{"formula": "Ta4Nb12C15", "sg": "P3m1", "xc": "r²SCAN", "mass density [g/cm^3]": 9.40, "E_compound − E_competing phases [meV/atom]": 37, "E_coh per atom [eV per atom]": 7.85, "density of states at the Fermi level [per eV per atom]": 0.30}
{"formula": "Tb6YTe8", "sg": "Fm-3m", "xc": "r2SCAN+rVV10", "mean atomic volume [Å^3/atom]": 30.6}
{"formula": "KZr4AlC2O2", "sg": "P63/mmc", "xc": "r²SCAN", "mean atomic volume [Å^3/atom]": 15.2}
{"formula": "Y4ScN5", "sg": "C2/m", "xc": "r2SCAN+rVV10", "formation energy from the elements [eV per atom]": -2.04}
{"formula": "A15 Zr3Sn", "sg": "Pm-3n", "xc": "r²SCAN", "shear elastic modulus [GPa]": 48, "Young's modulus of elasticity [GPa]": 126}
{"formula": "ZnSc3InGa4TiO15", "sg": "C2/m", "xc": "DD-RSH-CAM with spin-orbit coupling", "calculated band gap [eV]": 5.88}
{"formula": "Ba4AgMo5O20", "sg": "P-1", "xc": "r2SCAN+U", "calculated band gap [eV]": 0.80}
{"formula": "ZrGa2Si", "sg": "Cmcm", "case": "(151)-oriented surface", "xc": "r²SCAN", "surface energy σ [J/m²]": 1.10}
{"formula": "Ca3Ag8NiV16O48", "sg": "P4", "xc": "r2SCANh", "mean atomic volume [Å^3/atom]": 14.0}
{"formula": "Ba2TaP3", "sg": "Cmcm", "xc": "r²SCAN", "mean atomic volume [Å^3/atom]": 27.3}
{"formula": "Hf3GeSi5", "sg": "Cmcm", "xc": "r²SCAN", "bulk modulus B_0 [GPa]": 133}
{"formula": "Mn2NiPd5", "sg": "Cmmm", "case": "(001) surface", "xc": "r²SCAN", "surface energy σ [J/m²]": 1.74}
{"formula": "OsSi2P4", "sg": "P21", "xc": "r²SCAN", "mass density [g/cm^3]": 5.36, "E_compound − E_competing phases [meV/atom]": 37, "E_coh per atom [eV per atom]": 4.80}
{"formula": "GdZr6MoO16", "sg": "C2", "xc": "r²SCAN", "calculated band gap [eV]": 0.53}
{"formula": "Yb4Mg2Sb2S3", "sg": "P-3m1", "case": "(01-14)-oriented surface", "xc": "r2SCAN+rVV10", "surface energy σ [J/m²]": 0.66}
{"formula": "Sr3LuScO6", "sg": "C2", "case": "(10-1)-oriented surface", "xc": "r²SCAN", "valence band maximum below the vacuum level [eV]": 3.85}